Within r2SCAN+rVV10, the (010) surface of GaSb3O6 [Cmc21] (remark: the crystal distorts in a learned potential) is found to have a semilocal EA of 2.98 eV and a VBM depth below vacuum (semi-local functional) of 6.26 eV.

AgPN2 [I-42d] was studied in r2SCAN, where its shear modulus equals 89 GPa and its Young's modulus of elasticity equals 231 GPa.

Within r2SCAN+rVV10, YGaS₃ [Cmcm] is found to have an atomic volume of 21.7 A^3/atom.

Within r2SCANh, Ba8Sr8Ti15GeO48 [Imm2] is found to have a calculated energy band gap of 3.14 eV.

Within r2SCAN, Na₃BrCl₂ [P3̄m1] is found to have a calculated energy band gap of 5.06 eV.

A (011)-oriented surface of GeW₂O₈ [P2/c] was studied in r2SCAN, where its surface energy per unit area equals 0.33 J m-2.

Within HSE06 with spin-orbit coupling where it matters, over all directions, Sn₃WO₆ [C2/c] is found to have an electron band mass of 1.22 m_0.

CuAlSeS [Cc] was studied in r2SCAN, where its electronic part of the relative permittivity at the r²SCAN level equals 6.38.